DFT results

## Li3Mg13 (Amm2)
DFT-r2SCAN results
average Bader charge of Li: 0.84 e